We ran r2SCAN+D3(BJ) on a 2D sheet of HfTeSe₄ [C2/m, No. 12] (1L) and found that its mean distance to the nearest neighbour is 2.701 Å, its height between the outermost atoms is 3.188 Å, its lattice constant a is 3.841 Å and its lattice constant b is 6.789 Å.
We ran DFT-r2SCAN on a Zr₂Pt₂GaSb(110) slab [I4̄2d, No. 122] (d_slab = 4.4 Å) and found that its mean distance to the nearest neighbour is 2.595 Å, its distance between the film's outermost nuclei is 2.737 Å and its shortest distance between two atoms is 2.520 Å.
We ran DFT-r2SCAN on the (100) surface of SrZn3 [Pmmn] (10.7 Å film) and found that its mean distance to the nearest neighbour is 2.716 Å, its distance between the film's outermost nuclei is 8.910 Å and its shortest distance between two atoms is 2.478 Å.
When a RuCo₂Ni(112̄0) slab [P6̄m2, No. 187] (d_slab = 7.7 Å) is calculated with DFT-r2SCAN, the mean distance to the nearest neighbour is 2.415 Å, the distance between the film's outermost nuclei is 6.501 Å and the shortest distance between two atoms is 2.355 Å.
We ran DFT-PBEsol on a VIr₂(101) slab [I4₁/amd, No. 141] (d_slab = 11.2 Å) and found that its mean distance to the nearest neighbour is 2.549 Å, its distance between the film's outermost nuclei is 10.25 Å and its shortest distance between two atoms is 2.427 Å.
We ran DFT-PBEsol on the (10-11) surface of GeSb2Te4 [R-3m] (7.3 Å film) and found that its mean distance to the nearest neighbour is 2.819 Å, its distance between the film's outermost nuclei is 7.389 Å and its shortest distance between two atoms is 2.709 Å.
We ran DFT-PBEsol on a UV₂O₆(112̄0) slab [P3̄1m, No. 162] (d_slab = 4.9 Å) and found that its mean distance to the nearest neighbour is 1.859 Å, its distance between the film's outermost nuclei is 3.727 Å and its shortest distance between two atoms is 1.765 Å.
When the (11-20) surface of VGaO2 [R-3m] (4.1 Å film) is calculated with DFT-r2SCAN, the mean distance to the nearest neighbour is 1.935 Å, the distance between the film's outermost nuclei is 2.871 Å and the shortest distance between two atoms is 1.843 Å.
When an Ag₄CuIn(112̄0) slab [P3m1, No. 156] (d_slab = 7.3 Å) is calculated with DFT-r2SCAN, the mean distance to the nearest neighbour is 2.698 Å, the distance between the film's outermost nuclei is 6.638 Å and the shortest distance between two atoms is 2.440 Å.
We ran r2SCAN+D3(BJ) on a sheet of 4Hb-TaS2 [P63/mmc] (2 layers) and found that its mean distance to the nearest neighbour is 2.466 Å, its height between the outermost atoms is 9.019 Å and its mean spacing of the layers is 5.947 Å.
When a Cs₂SnBr₄I₂(100) slab [I4/mmm, No. 139] (d_slab = 4.0 Å) is calculated with DFT-HSE06, the mean distance to the nearest neighbour is 2.918 Å, the distance between the film's outermost nuclei is 3.710 Å and the shortest distance between two atoms is 2.642 Å.
When a HfB(001) slab [Cmcm, No. 63] (d_slab = 11.2 Å) is calculated with DFT-r2SCAN, the mean distance to the nearest neighbour is 2.137 Å, the distance between the film's outermost nuclei is 9.778 Å and the shortest distance between two atoms is 1.778 Å.
We ran DFT-r2SCAN on the (101) surface of HfPd4Zn5 [P4/mmm] (12.1 Å film) and found that its mean distance to the nearest neighbour is 2.592 Å, its distance between the film's outermost nuclei is 11.13 Å and its shortest distance between two atoms is 2.521 Å.
When a V₃Ru(110) slab [Fm3̄m, No. 225] (d_slab = 8.4 Å) is calculated with DFT-r2SCAN, the mean distance to the nearest neighbour is 2.509 Å, the distance between the film's outermost nuclei is 6.315 Å and the shortest distance between two atoms is 2.485 Å.
When a Ti₂Pt₃Cu₃(101̄0) slab [R32, No. 155] (d_slab = 4.0 Å) is calculated with DFT-r2SCAN, the mean distance to the nearest neighbour is 2.466 Å, the distance between the film's outermost nuclei is 2.956 Å and the shortest distance between two atoms is 2.376 Å.
When an In₂Ga₃AsSb₄(100) slab [Imm2, No. 44] (d_slab = 4.4 Å) is calculated with DFT-r2SCAN, the mean distance to the nearest neighbour is 2.594 Å, the distance between the film's outermost nuclei is 3.393 Å and the shortest distance between two atoms is 2.392 Å.